β-Si₃N₄, Sn_{Si} defect, net magnetization 1 μB (q = -1), 0 μB (q = -2)
functional: HSE06
remark: one charge is never the lowest (negative U); it has rearranged away from the named sites; one vibration describes it poorly; such barriers missed their lab check, and real ones can be far lower
classical electron-capture energy barrier from the crossing of the configuration-coordinate curves, initial charge -1: 0.07 eV

4H-SiC [P6₃mc, #186], Rh_{Si} defect, at the h site of Si, total magnetic moment 0 μ_B for q = +1 and 1 μ_B for q = 0
functional: HISS
remark: from an extrapolated curve; such barriers missed their lab check, and real ones can be far lower
classical electron-capture energy barrier from the crossing of the configuration-coordinate curves, initial charge +1: 1.62 eV

zincblende Si₀.₅Ge₀.₅, Vac_{Si} defect, ordered compound, not a random alloy, M_tot(q = 0) = 2 μB, M_tot(q = -1) = 3 μB, q = 0 in a local, not global, energy minimum
functional: HISS
remark: the spin is unsure; from an extrapolated curve; such barriers missed their lab check, and real ones can be far lower
classical barrier for hole capture at charge state -1 (configuration-coordinate diagram): 0.36 eV

monoclinic HfO2 [P21/c], Cd on Hf's site, net spin 1 μB at charge -1 and 0 μB at charge -2
functional: r2SCAN
remark: one charge is never the lowest (negative U); the host also self-traps holes; from an extrapolated curve; such barriers missed their lab check, and real ones can be far lower
classical barrier for hole capture at charge state -2 (configuration-coordinate diagram): 0.01 eV
Marcus activation energy for hole capture by the defect in charge state -2: 0.02 eV

InGaZnO4 [P2/m], Tc on Ga's site, with its cations ordered, net spin 1 μB at charge +3 and 2 μB at charge +2
functional: HSE06
remark: such barriers missed their lab check, and real ones can be far lower
classical electron-capture energy barrier from the crossing of the configuration-coordinate curves, initial charge +3: 0.67 eV
electron capture barrier from Marcus theory (initial charge state +3): 0.79 eV
classical barrier for hole capture at charge state +2 (configuration-coordinate diagram): 0.08 eV
Marcus activation energy for hole capture by the defect in charge state +2: 0.09 eV

beta-Ga₂O₃ [C2/m, #12], Vac_{O}–Vac_{O} complex, 3-fold Ga-coordinated O site (mean distance 1.87 Å) and 3-fold Ga-coordinated O site (mean distance 1.87 Å), total magnetic moment 1 μB for q = +1 and 0 μB for q = 0, metastable configuration for q = +1
functional: r2SCAN
remark: one charge is never the lowest (negative U); the host also self-traps holes; such barriers missed their lab check, and real ones can be far lower
classical barrier for hole capture at charge state 0 (configuration-coordinate diagram): 0.01 eV
Marcus activation energy for hole capture by the defect in charge state 0: 0.00 eV

monoclinic ZrO2 [P21/c], Re on Zr's site, net spin 0 μB at charge -3 and 1 μB at charge -4, in a metastable form at charge -3
functional: DD-r2SCAN
remark: one charge is never the lowest (negative U); a lower electronic state was found; such barriers missed their lab check, and real ones can be far lower
classical electron-capture energy barrier from the crossing of the configuration-coordinate curves, initial charge -3: 0.07 eV
electron capture barrier from Marcus theory (initial charge state -3): 0.07 eV

α-GaN, Li_{Ga}–Vac_{N} complex, net magnetization 0 μB (q = +1), 1 μB (q = 0)
functional: DD-r2SCAN
remark: one charge is never the lowest (negative U); from an extrapolated curve; such barriers missed their lab check, and real ones can be far lower
classical electron-capture energy barrier from the crossing of the configuration-coordinate curves, initial charge +1: 0.28 eV

diamond cubic Si, As_{Si}–C_{Si} complex, net magnetization 0 μB (q = +1), 1 μB (q = 0)
functional: DD-r2SCAN
remark: the pair isn't bound at some charges; from an extrapolated curve; such barriers missed their lab check, and real ones can be far lower
classical electron-capture energy barrier from the crossing of the configuration-coordinate curves, initial charge +1: 0.02 eV
electron capture barrier from Marcus theory (initial charge state +1): 0.00 eV
Marcus activation energy for hole capture by the defect in charge state 0: 0.00 eV

alpha-Al₂O₃ [R-3c, #167], Vac_{Al} defect, net magnetization 1 μB (q = -2), 0 μB (q = -3)
functional: HISS
remark: the carrier changes its orbital on the way; from an extrapolated curve; such barriers missed their lab check, and real ones can be far lower
classical barrier for hole capture at charge state -3 (configuration-coordinate diagram): 0.12 eV

bixbyite In₂O₃ [Ia-3, #206], Vac_{O}–Hᵢ complex, net magnetization 0 μB (q = +3), 1 μB (q = +2)
functional: HSE06
remark: one charge is never the lowest (negative U); the pair isn't bound at some charges; the host also self-traps holes; such barriers missed their lab check, and real ones can be far lower
classical barrier for hole capture at charge state +2 (configuration-coordinate diagram): 0.84 eV

alpha-quartz SiO₂, Sc_{Si} defect, net magnetization 2 μB (q = +1), 1 μB (q = 0), metastable geometry for q = +1
functional: r2SCAN
remark: the same atoms are lower as another defect; one charge would lose its carrier to a band; such barriers missed their lab check, and real ones can be far lower
classical barrier for hole capture at charge state 0 (configuration-coordinate diagram): 0.19 eV

ordered Hf₀.₅Zr₀.₅O₂ [Pc, #7], Mn_{Hf} defect, net magnetization 4 μB (q = -1), 5 μB (q = -2)
functional: DD-r2SCAN
remark: the host also self-traps holes; from an extrapolated curve; such barriers missed their lab check, and real ones can be far lower
classical barrier for hole capture at charge state -2 (configuration-coordinate diagram): 0.63 eV

zinc-blende GaAs [F-43m], Ru on Ga's site, net spin 1 μB at charge 0 and 2 μB at charge -1
functional: HISS
remark: the spin is unsure; from an extrapolated curve; such barriers missed their lab check, and real ones can be far lower
classical electron-capture energy barrier from the crossing of the configuration-coordinate curves, initial charge 0: 0.27 eV
classical barrier for hole capture at charge state -1 (configuration-coordinate diagram): 1.03 eV

A-La₂O₃, Mn_{La} defect, net magnetization 2 μB (q = +4), 1 μB (q = +3)
functional: HSE06
remark: the spin is unsure; may be a broken-symmetry spin state; the carrier changes its orbital on the way; the host also self-traps holes; such barriers missed their lab check, and real ones can be far lower
classical barrier for hole capture at charge state +3 (configuration-coordinate diagram): 0.11 eV
Marcus activation energy for hole capture by the defect in charge state +3: 0.11 eV